formula	symmetry	case	functional	result
chalcopyrite MgSiN2	-	+3% uniaxial strain parallel to [110]	DFT (r2SCAN)	strain-induced change in total energy 5.634 meV/atom; applied uniaxial stress (σ > 0 for tension) 5.807 GPa
CuAlSe2	P42/m	+0.75% biaxial strain in the (001) plane	MACE-MPA-0 (machine-learned potential)	strain-induced change in total energy 0.182 meV/atom; mean in-plane stress σ∥ (positive = tensile) 0.136 GPa